Calculated properties

We ran DFT-r2SCAN on a (100)-oriented AlMgSbTe surface (Pna2_1) and found that its surface energy γ is 0.4 J m-2.

When CoNiAgO4 (P2_1/m) is calculated with DFT-r2SCAN, the average volume per atom is 11 Å³ per atom.